DFT results

AlB4N5 (I-4m2, tetragonal), at 5 GPa by r2SCAN → min. optical phonon freq. at Γ (imag. as negative) 256.7 cm-1, average lattice thermal conductivity at 300 K 261.9 W m-1 K-1, basal-plane (⊥ c) lattice thermal conductivity at T = 300 K 319.9 W m-1 K-1, isotopically pure lattice thermal conductivity κ_pure at 300 K, averaged over x, y and z 307.4 W m-1 K-1
TaRuCoZn (F-43m, cubic) by PET-OMat-S (machine-learned potential) → min. optical phonon freq. at Γ (imag. as negative) 164.2 cm-1
Ge5Si2C (P3m1, trigonal), +0.75% [11-20] uniaxial strain by r2SCAN → min. optical phonon freq. at Γ (imag. as negative) 63.02 cm-1
Ca4Pt (Pm-3m, cubic) by vdW-DF3-opt2 → min. optical phonon freq. at Γ (imag. as negative) 56.30 cm-1
BaLa2SnO6 (R3, rhombohedral), +1.5% [0001] uniaxial strain by r2SCAN → min. optical phonon freq. at Γ (imag. as negative) 78.43 cm-1, ⟨ε∞⟩ 4.001, orientationally averaged refractive index in the long-wavelength limit 2.000, optical anisotropy Δn (ne − no) -0.064
Cu2CdSnSe3S (Cm, monoclinic) by PBEsol → min. optical phonon freq. at Γ (imag. as negative) 47.85 cm-1
InP3Sb4 (Cm, monoclinic), fixed InB3Sb4 cell by r2SCAN → min. optical phonon freq. at Γ (imag. as negative) -69.10 cm-1
LiBa4AuC2O10 (I-42m, tetragonal) by MACE-MPA-0 (machine-learned potential) → min. optical phonon freq. at Γ (imag. as negative) 18.61 cm-1
InAlWO6 (P-31c, trigonal), biaxial ε∥ = +3%, (0001) plane by PBEsol → min. optical phonon freq. at Γ (imag. as negative) 98.94 cm-1, ⟨ε∞⟩ 5.263, orientationally averaged refractive index in the long-wavelength limit 2.294, optical anisotropy Δn (ne − no) -0.163
B1 ScN, (110) plane strained biaxially by +3%, remaining dimensions unchanged by PBEsol → min. optical phonon freq. at Γ (imag. as negative) 209.6 cm-1
AgHg2AlSe4 (I-42m) by r2SCAN → min. optical phonon freq. at Γ (imag. as negative) 19.20 cm-1
Zr2NiPb (P21/m, monoclinic), fixed Zr2NiGe cell by HSE06 → min. optical phonon freq. at Γ (imag. as negative) 66.84 cm-1
Sn3ZnO4 (Amm2, orthorhombic) by rVV10 → min. optical phonon freq. at Γ (imag. as negative) 67.08 cm-1
Ba2PtCu (Amm2, orthorhombic) by PBEsol → min. optical phonon freq. at Γ (imag. as negative) 66.65 cm-1, EPC constant λ 0.362, electronic mean free path at T = 300 K 6.052 nm
Ag2CdHfSe2Te2 (Fmm2, orthorhombic) by PBEsol → min. optical phonon freq. at Γ (imag. as negative) 23.17 cm-1
Cu3UO4 (I4/mmm, tetragonal) by MACE-MPA-0 (machine-learned potential) (remark: doubtful: it relaxed to a cell whose proportions differ from the given one's by over 8%) → min. optical phonon freq. at Γ (imag. as negative) -32.42 cm-1